[MACE-MPA-0 (machine-learned potential)] TiO2 in P3121, +1.5% uniaxial strain along [0001]: strain-induced change in total energy = 0.608 meV atom⁻¹, uniaxial stress (tension positive) = 0.663 GPa